First-principles data

indium on the hafnium site near the interface of a-HfO₂ on a-In₂O₃, a-HfO₂ side, 1.3 Å from interface 1, site with 6 O nearest neighbors by TASK (remark: one site in one model; involves a charge at which the stack's own anions bond to each other; not converged with the cell's size; the same calculation in HSE06 missed its lab check) -> (+1/-1) charge transition level above the a-In₂O₃ VBM 0.62 eV